Calculated properties

Within HSE06 ΔSCF on r2SCAN+rVV10 geometries, a B atom (in C2H6B; bonded to 2 C, and to Si of the surface) of reacted BMe3 (split into C2H6B (on Si) and CH3 (on Si)) on bare Si(100), with buckled dimers (p(2×2)) (coverage 0.85 per nm²) (remark: not checked against measurements; other products may be lower; less sure, as electrons probably drifted into a level that the hole pulls down) is found to have a core-level B 1s binding-energy shift (relative to B bonded to 3 C in gaseous BMe3) of -1.51 eV. An O atom (bonded to 3 In; 3.78 Å from the defect) at an O vacancy holding two H (charge +2; as one H on metal and a hydroxyl; the missing O was bonded to 2 In and 1 Ga; nearest metals Ga at 1.8 Å, In at 2.4 Å, Zn at 2.9 Å, In at 3.0 Å and In at 3.7 Å) in InGaZnO4 quenched into the amorphous state at 270 K ps⁻¹ was studied in r2SCAN (remark: not checked against measurements; a learned potential made the glass; without the cell's charged background, about 0.2 eV higher per unit of positive charge; with the core hole its sign may differ), where its O 1s binding energy shift without final-state effects, relative to the O average in the defect-free film equals -0.63 eV and its initial-state contribution to the O 1s binding energy shift, referenced to the same atom with no defect present equals -0.06 eV. Within r2SCAN+rVV10, the etch step (*NH)(*O)2SiF + HF(g) + H2O(g) → (*NH)(*O)SiF2 + *OH + H2O(g) (HF breaking the Si-O back bond, with H2O as the proton's relay; NH in place of one of the site's O neighbours) on (101) surface of α-cristobalite SiO2 with a single-silanol density of 4.9 nm⁻² (1.63 nm² cell) is found to have an outward surface dipole change per cell from before to after the step, with any gas-phase product removed of -0.06 e Å. BHCl2/Mo(321) was studied in detailed balance with unit sticking on RPBE//rev-vdW-DF2 (remark: the same calculation in rev-vdW-DF2 missed its lab check on binding energies; some starts fell apart, so it may be short-lived), where its log10(k_d/s⁻¹) for desorption at 200 °C equals 2.5, its log10(k_d/s⁻¹) for desorption at 300 °C equals 5.0 and its log10(k_d/s⁻¹) for desorption at 400 °C equals 6.8. Within r2SCAN+rVV10, MoO2Cl2/aminated m-HfO2(001) (3.8 μ-NH2 and 3.8 μ-OH per nm²) (coverage 0.95 per nm², intact) (remark: the surface is metastable, as it has a lower form) is found to have a shortest adsorbate–surface Cl–Hf distance of 2.72 Å, a shortest adsorbate–surface Mo–O distance of 1.98 Å, a shortest H-bond distance r(H···O), surface N-H donor of 2.16 Å, a largest change in molybdenum-chlorine bond length on adsorption of 0.377 Å and a largest change in molybdenum-oxygen bond length on adsorption of 0.032 Å. *RuO(OH) → *RuO2 + *H over Ru(10-15) was studied in rev-vdW-DF2 (remark: this method missed its lab check), where its E_TS − E_IS, with the adsorbed reactant as initial state equals 0.78 eV. A freestanding (100) thin film (t = 3.08 nm) of silver (space group Fm-3m) (15 atomic layers) was studied in RPBE on rescaled r2SCAN geometries (remark: not checked against measurements), where its excess energy with respect to bulk at 0 K equals 0.045 eV atom⁻¹ and its surface excess energy based on nominal area at 0 K equals 0.61 J/m². Within r2SCAN, Ga on In's site next to interstitial H in bixbyite In2O3 (space group Ia-3) (charge +1, C1 symmetry, local vibrational mode: the highest of 4, mainly a stretch of O-H) (remark: rough, as the stretch pulls hard on its neighbours) is found to have a H→D isotope shift of the defect's harmonic vibrational frequency of -919.2 cm-1, a harmonic H/D frequency ratio with the defect's H replaced by D of 1.374 and a Δω_harm (¹⁶O → ¹⁸O at an O site 0.98 Å from the defect H) of -10.8 cm-1.